SeBr [Aea2], at 8 GPa / HSE06@PBE / calculated minimum direct energy gap: 1.696 eV